| Formula | Symmetry | Case | Theory | Remark | Result | experiment |
|---|---|---|---|---|---|---|
| Cu1 Ni1 Rh1 | P4mm, #99 | - | PBEsol+SOC | - | net moment 0.4 μB per atom | - |
| ordered Sc0.5In0.5N | Pmmn, #59 | under uniaxial strain of -2% in the [001] direction | DFT (r2SCAN) | - | longest distance from Sc to its first shell of neighbours 2.318 Å; mean transverse strain 0.481 % | - |
| Ge1 Ir1 Mo1 Si1 | Cmmm, #65 | - | r²SCAN+SOC | doubtful: it includes the strain energy of another functional's geometry | energy of formation -0.1 eV per atom | - |
| Mg1 Ni1 O2 | I41/amd, #141 | +2% (001) biaxial strain | PBEsol+DMFT | not the ground state | largest lasting moment of a d shell in the paramagnet 1.888 μB; largest instantaneous moment of a d shell 1.916 μB | - |
| Ca4 In1 | I4/m, #87 | - | PBEsol+D3(BJ)+SOC | doubtful | density of states within about 0.2 eV of the Fermi level 0.939 states/eV per atom | - |
| Nb1 O6 Sr2 Ti1 | I4/m, #87 | under uniaxial strain of +1% in the [110] direction | hybrid DFT (HSE06) | - | density of states within about 0.2 eV of the Fermi level 0.191 states/eV per atom | - |
| ordered Cd0.75Hg0.25Te | R3m, #160 | - | mTASK | - | theoretical band gap 1.0 eV | Cd0.75Hg0.25Te (alloy, F-43m): optical gap 1.15 eV (film, electrodeposited as x = 0.72, annealed at 300 C with Hg loss, optical absorption) |
| 2H-SnS2 | P-3m1 | +2.25% shear strain between [0001] and [11-20] | HSE06+D3 | - | theoretical band gap 2.5 eV | unstrained SnS2 (hexagonal, P-3m1): band gap 2.3 eV |
| Au1 Hf1 Mn1 Ti1 | P4mm, #99 | - | vdW-DF-cx | without LO-TO splitting | top optical phonon 297 cm⁻¹ | - |
| Cu1 F4 Mg1 | P21/c, #14 | - | PBEsol+DMFT | - | largest lasting moment of a d shell in the paramagnet 0.971 μB; largest instantaneous moment of a d shell 0.987 μB | - |
| ordered Si2.5Ge1.5C | R3m, #160 | under 4 GPa | DFT (PBEsol) | - | density of states within about 0.2 eV of the Fermi level 0.192 states/eV per atom | - |
| Ca2 In1 O6 Sb1 | C2/m, #12 | - | SevenNet-0+D3(BJ) (machine-learned potential) | - | energy of formation -2.3 eV per atom | - |
| Pt1 Ru1 | Pmma, #51 | lattice fixed to that of RuRh | hybrid DFT (HSE06) | - | density of states within about 0.2 eV of the Fermi level 0.991 states/eV per atom; mean Fermi velocity 3.909 10⁵ m/s | - |
| cassiterite (SnO2) | - | - | SCAN+rVV10 | - | energy relative to the Pnma structure -164.8 meV/atom | - |
| Ge1 Ni1 Pt1 | F-43m, #216 | - | PET-OMat-S (machine-learned potential) | - | bulk modulus 156 GPa | - |
| MgCd4Te5 | R3m | +2.25% uniaxial strain along [1-100], other dimensions held | hybrid DFT (HSE06) | - | theoretical smallest direct gap 1.602 eV; energy relative to the unstrained cell 3.376 meV/atom; uniaxial stress, positive in tension 1.357 GPa | - |